DFT results

transition state of the gas-phase protolysis CrO2Cl2 + (CH3)2NNH2 → CrO2(CH3N(CH3)NH)Cl + HCl, reaction path with spin multiplicity 1 by ωB97X-D3(BJ) -> length of the breaking Cr–Cl bond 3.02 Å, Mayer bond index of the breaking Cr···Cl bond 0.28, length of the breaking H–N bond 1.10 Å, Mayer bond index of the breaking H···N bond 0.67, length of the developing chromium–nitrogen bond 1.97 Å, Cr–N Mayer bond order (forming bond) 1.06